With revPBE, we obtain for Pb3ZrHfSnO9 [Pm] (+1% uniaxial strain along [100], other dimensions held) (remark: doubtful) a m_e* of 0.41 m_e. With optB88-vdW, we obtain for HfTe2 [P-3m1, No. 164] a density of states N(E) averaged over approximately E_F ± 0.2 eV of 0.184 states/eV per atom and a mean carrier speed at the Fermi energy of 3.739 10⁵ m/s.